Calculated properties

## SnS₂ (tin disulfide), 2D sheet
CHGNet 0.3.0 (machine-learned potential) results
remark: without LO-TO splitting
highest optical phonon frequency at Γ: 254 cm-1

## 4H-germanium
GGA-PBE results
wavenumber of the lowest-lying optical phonon at the Brillouin zone centre (negative if imaginary): 49.60 cm-1

## hexagonal AlB₅As₆ in P6̄m2, no. 187
DFT-LDA results
formation energy from the elements: 0.6 eV/atom

## tetragonal FeCoNi₂ in I4̄m2, no. 119
r2SCAN meta-GGA results
magnetic moment: 1.5 Bohr magnetons per atom